{"compound": "bixbyite indium oxide", "system": "Rh(In), charge +1, spin 1/2, on the In site with 6 O at a mean 2.18 Å, about Ci symmetry, nucleus: In with 6 O at 2.13 to 2.24 Å, 3.34 Å from the atom with the most spin, mean of 2 alike", "method": "DD-PBE0 on HSE06 geometries", "remark": "the isotropic part lacks core polarization", "isotropic part of the ¹¹⁵In hyperfine interaction [MHz]": -10.4, "¹¹⁵In dipolar hyperfine coupling T (A∥ = A_iso + 2T) [MHz]": 0.32}